According to HSE, Cd3Zn3SeTe5 in P3m1 (+3% uniaxial strain along [0001], other dimensions held) has a calculated energy gap of 1.0 eV. At the HISS level, Zr2Mo3Ir in R-3m (+1.5% shear strain between [11-20] and [1-100]) shows a calculated energy gap of 0.0 eV.